In2GaNAs2 (space group P3m1, trigonal) was studied in PET-OMAD-S (machine-learned potential) (remark: without LO-TO splitting), where its top zone-centre optical mode equals 544 cm⁻¹.
Within PBEsol, Fe2P-type BaCl2 (ε = -3% along [0001], all other strain components zero) (remark: without LO-TO splitting) is found to have a top zone-centre optical mode of 228 cm⁻¹.
Sc2O2Te (space group I4/mmm, tetragonal) was studied in MACE-MPA-0 (machine-learned potential) (remark: without LO-TO splitting), where its top zone-centre optical mode equals 529 cm⁻¹.
TiSiC2 (space group R3m, rhombohedral) (+0.8% [0001] uniaxial strain) was studied in r2SCAN+D3(BJ)-ATM (remark: without LO-TO splitting), where its top zone-centre optical mode equals 765 cm⁻¹.